With DFT-PBEsol, we obtain for Ti₃B₂O (space group C2/m) a DOS within ~0.4 eV of E_F of 0.291 states/eV per atom.